| Formula | Space group | System | Functional | Remark | Work function [eV] |
|---|---|---|---|---|---|
| Au4 In1 Sr1 Zn1 | - | slab cut parallel to the (100) plane, ca. 7 Å thick, outermost gold exchanged for silver | r2SCAN meta-GGA | - | 4.02 |
| Pt2AuAg8 | C2/m | (001) surface, 18.3 Å film | r2SCAN meta-GGA | - | 4.43 |
| Fe2 Mn1 Pt1 | I4/mmm | (100) surface plane, 7.2-Å-thick slab | r2SCAN meta-GGA | not the ground state | 4.21 |
| Cu2 Mg1 Sc1 | - | slab cut parallel to the (10$\bar{1}$0) plane, slab thickness of about 11 Å, surface indexed in the ordered cell | HSE06 hybrid DFT | - | 3.65 |
| SiP | - | neutral P-on-Si antisite in a sheet, 64-atom cell | DFT (PBEsol) | - | 4.31 |
| Hf1 Ni2 Si2 Ti1 | R3m | (11$\bar{2}$0) surface plane, 9.9-Å-thick slab | DFT (PBEsol) | - | 4.10 |
| Al1 Co2 Si1 | - | slab cut parallel to the (110) plane, film thickness ~8 Å, plane indexed on the ordered lattice, Ga replacing the outermost Al atoms | r2SCAN meta-GGA | doubtful | 4.72 |
| Cu1 Hf1 Pd1 | I4mm | (100) surface plane, 8.4-Å-thick slab | r²SCAN+SOC | - | 4.10 |